HSE06 ΔSCF on r2SCAN+rVV10 geometries predicts that a surface Hf atom (bonded to 6 O, and to Cl of the adsorbate; 1.1 Å below the adsorbate-free surface's top heavy atom) beside the adsorbed product of the step O-H* + HfCl4 → O-HfCl3* + HCl on hydroxylated m-HfO2(001) slab with 7.6 bridge-bonded OH per nm² of surface (surface concentration Γ = 0.95 nm⁻²) (remark: its lab check passed, but had no case like this; the product may have lower forms; less sure for a transition metal in a compound) has a core-level Hf 4f7/2 binding-energy shift (relative to the substrate's own line) of -0.03 eV.